Simulation summary

formula; symmetry; functional; result
K₂P₃; Fmmm, no. 69; HSE; calculated band gap 1.3 eV
Ba₃Ag₂O₅; Immm, no. 71; r²SCAN; formation enthalpy -1.9 eV per atom